We ran PBE+D3(BJ) on HfZrSe4 (C2/m) and found that its volume is 24.2 A^3/atom. We ran LDA on ordered W0.5Mo0.5O3 (No. 6) (remark: doubtful: it includes the strain energy of another functional's geometry) and found that its formation energy from the elements is -2.33 eV atom⁻¹. We ran PBEsol on a (110)-oriented surface of diamond (C) (5.0 Å film, hydrogen-capped) and found that its calculated energy gap is 2.34 eV. When bulk C (diamond, Fd-3m) is measured, the band gap is 5.5 eV (298 K). We ran r2SCAN on the (010) surface of Cd2Hg3Se2Te3 (Cm) (4.6 Å film) and found that its average nearest-neighbor distance ⟨dNN⟩ is 2.653 Å, its height difference between the highest and lowest nuclei in the film is 3.004 Å and its separation of the closest pair of atoms is 2.583 Å. We ran PBE on Cu2InGaO4 (No. 164) and found that its elastic stiffness constant C33 is 368.4 GPa and its elastic stiffness constant C44 is 23.16 GPa. When Hg3Zn3Se3TeS2 (No. 157) is calculated with PET-OMAD-S (machine-learned potential), the formation energy from the elements is -0.39 eV atom⁻¹. When In2Ga2AlSb3As2 (Cm) is calculated with MACE-MPA-0 (machine-learned potential), the speed of sound (longitudinal, polycrystalline) is 3.912 km s⁻¹, the shear sound speed (polycrystalline) is 2.114 km s⁻¹ and the elastic-constant Debye temperature TD is 227.0 K. When As_In^{0} (next to 1 As and 3 P) in In3Ga2P3As2 (No. 8) (30-atom cell, from the pure elements) is calculated with revPBE+D3(BJ) (remark: doubtful: it includes the strain energy of another functional's geometry), the defect formation enthalpy ΔHf is 1.89 eV.